Computed values

amorphous oxide with a metal composition of In:Ga:Zn = 2:3:1, In atom (with a share of the trapped electrons; neighbours O at 2.12, 2.13, 2.15 and 2.16 Å; nearest metal In at 2.84 Å; 2.08 Å from the defect) at an O vacancy (charge 0; the missing O was bonded to 3 In; nearest metals In at 1.4 Å, In at 2.1 Å, In at 2.2 Å, Ga at 3.1 Å and Zn at 3.3 Å) by LAK ΔSCF on r2SCAN geometries (remark: not checked against measurements; a learned potential made the glass) → indium 3d core-level binding energy minus its mean value in the film without defects -0.25 eV
(101)-oriented alpha-cristobalite SiO2 with 4.9 Q3 Si-OH surface sites per nm², band of the Si-O stretch of OH bonded to Si (mixed with the bend of OH bonded to Si; motion of the slab's own bonds; 5 modes per cell) at the reacting site before the step O-H* + InMe3 → O-InMe2* + CH4, A_cell = 1.6 nm² by rev-vdW-DF2 (remark: such values missed their lab check in r2SCAN+rVV10) → intensity-weighted mean harmonic frequency 894 cm-1
amorphous In-Ga mixed oxide with a molar In-to-Ga ratio of 2:1, In atom (bonded to 4 O and 1 H; to 5 O without the defect; 1.95 Å from the defect) at an O vacancy holding one H (charge +1; as H on metal; the missing O was bonded to 2 In and 1 Ga; nearest metals Ga at 2.0 Å, In at 2.1 Å, In at 2.2 Å, In at 3.4 Å and In at 3.6 Å) by r²SCAN (remark: such values missed their lab check, which had only other elements; a learned potential made the glass; includes a lasting rearrangement of the glass) → ¹¹⁵In C_Q -136 MHz, η_Q 0.30
reaction ZrF4* + H* -> ZrF3* + HF* on silicon-terminated ZrSi2(021) (axis order c < a < b) by harmonic transition-state theory on optB88-vdW//rev-vdW-DF2 (remark: the same calculation in rev-vdW-DF2 missed its lab check on barriers; the path's real top is probably higher; only an estimate, as no saddle converged) → lg(k_f/s⁻¹) at 200 °C, site-normalised, unit coverages -7.8, lg(k_f/s⁻¹) at 300 °C, site-normalised, unit coverages -3.8, lg(k_f/s⁻¹) at 400 °C, site-normalised, unit coverages -1.0, log10 k_b (s⁻¹ per site, unit coverages) at 300 °C 8.7
an O vacancy with added S near the interface of amorphous Al2O3 on amorphous InGaZnO4, 0.4 Å into the amorphous Al2O3 from interface 2 by HSE06 (remark: one site in one model; includes a wider rearrangement of the stack; a lower state of another sort isn't counted; an unsure charge correction; a lower structure may be missing; the defect moves or rebonds away from this site; its depth differs with its charge; not checked against measurements) → passivation reaction energy (negative if exothermic) exchanging atoms with orthorhombic S8, Fermi level at mid-gap of amorphous InGaZnO4 -0.72 eV, passivation reaction energy (negative if exothermic) from H2S, releasing H2, Fermi level at mid-gap of amorphous InGaZnO4 -0.29 eV
clean (010)-oriented β-Ga2O3 slab, ligand transfer O* + BF3 → O-BF2* + F*, which hands F to a top Ga atom (originally bonded to 3 O), A = 1.37 nm² per surface cell by rev-vdW-DF2//r2SCAN+rVV10 (remark: not checked against measurements; the surface is metastable, as it has a lower form) → binding energy of the reactant on the surface before reaction (negative if bound) -2.06 eV, reaction energy referenced to the separated reactants -2.45 eV
near-interface P vacancy, HfO2 on In-terminated (001) InP, d = 8.0 Å from interface 1 on the InP side, upper InP (001) face with cation termination contacting HfO2, 4×In coordination by HISS (remark: one site in one model; a metastable level in HSE06; the same calculation in HSE06 missed its lab check) → thermodynamic charge transition level ε(0/-1) referenced to the InP valence band maximum 1.22 eV
chlorinated α-Al2O3(0001), with 5.1 terminal Cl and 5.1 bridging OH per nm², recoil ejection of AlCl from the surface, kick along the outward normal to the group fragment of 1 Al and 1 Cl as a whole, which has 3 Al-O bonds to the surface and whose Al lies 2.09 Å below the highest atom, 1.37 nm² cell at 0 K by HSE06 on r2SCAN geometries (remark: not checked against measurements) → frozen-atom removal energy (to take neutral fragment of 1 Al and 1 Cl far away with every atom frozen) 10.68 eV
AlN, Be_Al–Li_Al pair, charge -1, spin 1, about C1 symmetry, nucleus: Al with 4 N at 1.87 to 1.91 Å, 4.58 Å from the atom with the most spin by HSE06 (remark: the isotropic part lacks core polarization) → isotropic ²⁷Al HFCC -13.0 MHz, b(²⁷Al) = (A_∥ − A_iso)/2 0.49 MHz
amorphous Ga-Zn mixed oxide with a molar Ga-to-Zn ratio of 2:1, O atom (bonded to 3 Ga; 3.85 Å from the defect) at interstitial H (charge +1; as a hydroxyl; nearest metals Ga at 2.3 Å, Ga at 2.5 Å, Ga at 2.5 Å, Ga at 2.7 Å and Zn at 2.8 Å) by HSE06 on r2SCAN geometries (remark: such values missed their lab check; a learned potential made the glass; includes a lasting rearrangement of the glass) → C_Q(¹⁷O) 5.97 MHz
layered hexagonal AlN co-doped with 16.7 cat% Mg and 16.7 cat% Sn, held flat, σ = 0, single SQS configuration, Al32Mg8Sn8N48 by r²SCAN (remark: not checked against measurements) → total energy difference with respect to the wurtzite phase 229.8 meV per formula unit
h-BN (P63/mmc, #194), B_N–Va_N pair, at the measured lattice, charge 0, spin 1/2, about Cs symmetry, nucleus: B with 2 N at 1.43 to 1.46 Å, 3.56 Å from the atom with the most spin by r2SCAN on HSE06 geometries (remark: in a test radical the isotropic part was over 25% off the all-electron value) → isotropic ¹¹B hyperfine coupling constant -6.78 MHz, dipolar hyperfine coupling T of ¹¹B (A∥ = a_iso + 2T) 1.23 MHz
AlH3(N(CH3)3) adsorbed on Al-terminated Al3Ti(110) precovered with 17.9 Ti per nm², lateral cell area: 1.4 nm² by RPBE//rev-vdW-DF2 (remark: the same calculation in rev-vdW-DF2 missed its lab check on clean surfaces; the program warned about an electronic state; an adsorbed state may be short-lived; it may split as it lands) → energy of adsorption (negative = exothermic) -3.24 eV, adsorption energy penalty vs. the clean surface (positive = weaker binding) -2.62 eV
amorphous SiBCN with 8% H (modelled as Si28B24N54C8H10), reaction Si-N + HBr → Si-Br + H-N of one molecule with one Si-N bond, at one 1.77 Å bond picked for a low transition state and for a low product, with the attacked Si bonded to 3 N and 1 C, and the leaving N to 1 H, 1 B and 1 Si at angles of 108° and 146° to the bond, in the product by r2SCAN+rVV10 (remark: the glass is a bond-switching model; other bonds change too; the molecule splits at another bond first) → QTAIM charge of the attacked Si center 2.85 e, leaving N Bader charge -1.67 e, Bader charge of the bromine from the molecule -0.69 e, Bader charge on the transferred H atom 0.45 e
GeSe in the amorphous state, reaction Ge-Ge + HF → Ge-F + H-Ge of one molecule with one Ge-Ge bond, cleaving one typical 2.53 Å bond, attacked Ge center with 2 Se and 2 Ge ligands, leaving Ge with 2 Se and 2 Ge, angles to the bond at the leaving atom 95°, 108° and 139° by r2SCAN on r2SCAN+rVV10 geometries (remark: not checked against measurements; a learned potential made the glass) → energy of the pre-reaction complex relative to the gas-phase molecule and the bare glass -0.12 eV
HfC (Fm-3m, #225), vacancy-mediated migration of Pt, replacing hafnium, with a hafnium-site vacancy as its partner by PBEsol on r2SCAN geometries (remark: not checked against measurements) → solute–vacancy binding energy (positive = attractive) 2.67 eV
gaseous ZrH(vinyl)3, name: hydridotrivinylzirconium by binary-encounter-Bethe (BEB) theory on Hartree-Fock orbitals with an ωB97M-V threshold (remark: not checked against measurements) → total electron impact ionisation cross-section at 70 eV 19.6 Å², total electron impact ionisation cross-section at 100 eV 18.9 Å², total electron impact ionisation cross-section at 200 eV 14.7 Å², total electron impact ionisation cross-section at 500 eV 8.56 Å², total electron impact ionisation cross-section at 1000 eV 5.17 Å²
I-covered Ge(100) at 12.5 I atoms/nm², starting from the clean p(2×2) buckled-dimer surface, A = 1.28 nm² per surface cell by HSE06//r2SCAN+rVV10 (remark: a lower structure may exist; a rebuilt layer, which a real surface needn't reach; r2SCAN+rVV10 missed its lab check on level shifts) → surface-modification-induced change in vacuum level relative to the electrostatic potential at the slab center 1.13 eV
reaction Sc(Me-amd)3* → Sc(CH3NC(CH3)NCH2)(Me-amd)2* + H* on Al/Sc-terminated Al3Sc(111) precovered with 2.0 Me-amd per nm², 2.03 nm² cell, Me-amd: N,N'-dimethylacetamidinate by harmonic transition-state theory on optB88-vdW//rev-vdW-DF2 (remark: the same calculation in rev-vdW-DF2 missed its lab check on clean surfaces' barriers; the layer rearranges into a higher form than its reference, and a lower one may exist; may be too fast, as any rise to the separated fragments isn't counted) → 200 °C forward rate constant, log10(k/s⁻¹) 0.5, 300 °C forward rate constant, log10(k/s⁻¹) 1.9, 400 °C forward rate constant, log10(k/s⁻¹) 2.9
wurtzite GaN (P63mc), B on Ga's site next to Mg on Ga's site, charge 0, C1 symmetry, local vibrational mode: the 7th highest of 9, in a phonon gap by r²SCAN (remark: its lab check passed, but had no case like this) → harmonic wavenumber 432 cm-1, harmonic local-mode frequency with boron-10 substituted for the defect's boron-11 atom 436 cm-1
amorphous oxide with a metal composition of In:Ga:Zn = 4:2:3, Ga atom (bonded to 5 O; 3.57 Å from the defect) at an O vacancy (charge 0; the missing O was bonded to 1 In, 1 Ga and 1 Zn; nearest metals Ga at 1.7 Å, Zn at 1.9 Å, In at 2.4 Å, Zn at 3.0 Å and Zn at 3.5 Å) by r²SCAN (remark: such values missed their lab check; a learned potential made the glass) → ⁷¹Ga quadrupole coupling C_Q (eQV_zz/h) 18.8 MHz, η_Q 0.30
amorphous oxide with a metal composition of In:Ga:Zn = 1:3:2, Zn atom (bonded to 4 O at 1.90 to 2.10 Å), melt-quench model no. 6, without defects by HSE06 on r2SCAN geometries (remark: such values missed their lab check; a learned potential made the glass) → ⁶⁷Zn quadrupole coupling constant (C_Q) 25.0 MHz
interstitial H near the interface of amorphous ZrO2 on amorphous Al2O3, 1.6 Å into the amorphous ZrO2 from interface 2, bonded to 1 O at charge +1, bonded to 2 Zr at charge -1 by HSE06 (remark: one site in one model; its depth differs with its charge) → total spin magnetisation in charge state -1 0.00 μ_B, shortest bond length of the H atom, to Zr, charge state -1 1.935 Å, IAO charge of the H atom, charge state -1 -0.25 e
fluorinated bixbyite In2O3(111), F areal density 3.4 × 10¹⁴ cm⁻², ligand transfer F* + HBr → Br* + HF, which hands Br to a top In atom (originally bonded to 3 O and 3 F), A = 1.78 nm² per surface cell by transition-state theory on rev-vdW-DF2//r2SCAN+rVV10 (remark: r2SCAN+rVV10 missed its lab check on barriers; a barrierless path may exist) → log10 of the reaction rate per free site (s⁻¹) from the gas at 1 Torr and 150 °C -0.8, log10 of the reaction rate per free site (s⁻¹) from the gas at 1 Torr and 250 °C -0.2, log10 of the reaction rate per free site (s⁻¹) from the gas at 1 Torr and 350 °C 0.2